Calculated properties

Formula  Space group  Case  observed  Functional  Result
TaMoAsP  Imm2  [100] axis strained by +1.5%, remaining dimensions unchanged  -  PBEsol  N(E) within ~0.2 eV of EF 0.385 states/eV per atom; Fermi velocity averaged over the Fermi surface 4.805 10⁵ m/s; strain energy 3.822 meV/atom; axial stress under uniaxial loading (tensile positive) 5.270 GPa
cubic ScB₁₂  -  at a pressure of 1.5 GPa  ScB12 (UB12 type, Fm-3m) at ambient pressure: a = 7.422 Å (X-ray powder diffraction); ScB12 (cubic, Fm-3m) at ambient pressure: density = 2.836 g/cm³ (X-ray density)  r2SCAN  length of lattice vector a 7.387 Å; ρ_calc 2.879 g/cm³; mean distance to the closest neighbouring atom 1.767 Å; shortest center-to-vertex distance in the Sc coordination polyhedron 2.744 Å; first-shell Sc bond distance (max.) 2.744 Å; ΔV/V0 -0.659 %